{"formula": "SmRu2Ge2", "sg": "I4/mmm", "xc": "r2SCAN", "energy of formation [eV per atom]": -0.7}